First-principles data

formula	system	theory	remark	onset of the O K-edge absorption (where the cross-section reaches 0.25 Mb) [eV]	centroid of the O K-edge absorption (over 528 to 548 eV) [eV]	peak energy of the O K-edge absorption (1st of 5 peaks) [eV]	peak energy of the O K-edge absorption (2nd of 5 peaks) [eV]	peak energy of the O K-edge absorption (3rd of 5 peaks) [eV]	peak energy of the O K-edge absorption (4th of 5 peaks) [eV]
amorphous phase of InGaZnO₄ (3 K/ps quench)	O atom (neighbours Ga at 1.88 Å (which has 4 O), Zn at 2.00 Å (3 O), Zn at 2.10 Å (4 O), In at 2.18 Å (5 O); 2.97 Å from the defect) at an O vacancy (charge +2; the missing O was bonded to 1 In, 1 Ga and 2 Zn; nearest metals Zn at 2.2 Å, In at 2.5 Å, Ga at 2.7 Å, Zn at 3.0 Å and In at 3.5 Å), 1 eV broadening, energy scale calibrated to ZnO's measured peak	r2SCAN with a full core hole	such values missed their lab check; a learned potential made the glass; includes a lasting rearrangement of the glass	532.42	538.34	533.6	535.5	537.8	541.2